diamond cubic Si, Ti at an interstitial site (Ti_i), charge +2, spin 1, about C3v symmetry, nucleus: Si with 4 Si at 2.36 to 2.47 Å and 1 Ti at 2.74 Å, 2.74 Å from the atom with the most spin, mean of 3 alike by r2SCAN on HSE06 geometries (remark: the isotropic part lacks core polarization) → isotropic hyperfine interaction with the ²⁹Si nucleus 3.47 MHz, silicon-29 dipolar hyperfine coupling constant (A∥ − A_iso)/2 -1.97 MHz